The Pᵢ defect in orthorhombic molybdenum mononitride (MoN) (Pnma, orthorhombic) (lowest-energy site, P kicks out N and occupies its site, P coordinated by 6 Mo and 7 N, host N displaced off-lattice) was studied in r²SCAN, where its nearest P–Mo separation equals 2.33 Å, its nearest P–N separation equals 2.73 Å and its P–vacancy distance (vacancy on the nearest ideal N site) equals 0.03 Å.